DFT results

Within r2SCAN+rVV10, Sn2OF2 (space group C2/m, #12) is found to have a pressure shift rate of the highest-frequency vibrational mode of 8.8 cm-1/GPa, a γ_i of the highest-frequency mode of 0.33, a lowest mode gamma of vibrations at 50 cm-1 or higher of -0.7 and an incompressibility of 24 GPa.
Within hybrid DFT (HSE06), YH3 (space group P63cm) is found to have an optical permittivity ε_opt of 6.46, a refractive index of 2.54, a linear birefringence of 0.064, a sub-gap reflectivity R of 0.189 and an electronic part of the polarisability (α_el) of 5.89 Å³ per formula unit.
Electrons in Tl2HgSnTe4 (space group I-42m) was studied in r2SCAN+SOC (remark: The undoped crystal's own electrons and holes change the coefficient by 10 μV/K or more up to 10¹⁸ per cm³ at 300 K, up to 10¹⁹ at 600 K and up to 10¹⁹ at 900 K, and the second set's often at heavier doping and lower temperature too. Those values hang on the gap, and on giving electrons and holes the same relaxation time. r2SCAN usually makes a gap too narrow. HSE06 gives these bands a gap of 0.38 eV), where its (S²σ/τ)_max at T = 300 K equals 9.8 ×10¹⁰ W/(m K² s), its (S²σ/τ)_max at T = 600 K equals 27 ×10¹⁰ W/(m K² s) and its (S²σ/τ)_max at T = 900 K equals 44 ×10¹⁰ W/(m K² s).
ZnBeSe2 (space group Pmn21, #31) was studied in DFT (r2SCAN) (remark: signs depend on the cell's orientation), where its linear electrooptic coefficient r42 (electronic only) equals -1.24 pm/V, its linear electrooptic coefficient r23 (electronic only) equals -1.21 pm/V, its linear electrooptic coefficient r13 (electronic only) equals 1.15 pm/V, its linear electrooptic coefficient r51 (electronic only) equals 1.14 pm/V and its linear electrooptic coefficient r33 (electronic only) equals -0.01 pm/V.
LaVO4 (space group P21/c, #14) (calculated at 600 K) was studied in DFT (r2SCAN), where its cubic anharmonic force as a percentage of the harmonic force at classical thermal displacements equals 21, its 4ph percentage of the scattering rate of heat-carrying modes equals 17 and its tunnelling contribution as a percentage of thermal conductivity equals 41.
Within r2SCAN+rVV10 and r2SCAN, SrHI (space group P4/nmm, #129) is found to have a hole–LO-phonon Fröhlich coupling α_h of 2.33, a hole-polaron binding energy E_b of 88 meV, a hole effective mass including the polaron correction of 1.2 m_0 and an average LO phonon energy of 36 meV.
Within r2SCAN+U, Sr2NiTeO6 (space group P21/c, #14) (calculated at 300 K) is found to have a cubic anharmonic force as a percentage of the harmonic force at classical thermal displacements of 15, a 4ph percentage of the scattering rate of heat-carrying modes of 16 and a tunnelling contribution as a percentage of thermal conductivity of 17.
Within DFT (r2SCAN), Sr2Sn3O8 (space group C2/m) (at 600 K) is found to have a lattice thermal conductivity of 4.6 W/(m K), a κ_L (isotopically pure) of 4.6 W/(m K), a phonon thermal conductivity for a grain size of 100 nm of 3.2 W/(m K), a lattice thermal diffusivity of 1.8 mm²/s, a volumetric specific heat at constant volume of 2.59 MJ/(m³ K) and an anharmonic phonon line width in % of frequency (heat-capacity-weighted average) of 3.2.